Sr5Cd3Sb3F7 (space group P4/nmm, #129) | DFT-HSE06 (remark: or more) | mh* in the heaviest direction (HSE06): 50 mₑ
Sr2CaCd2Sb2F4 (space group I4/mmm, #139) | DFT-HSE06 (remark: or more) | mh* in the heaviest direction (HSE06): 50 mₑ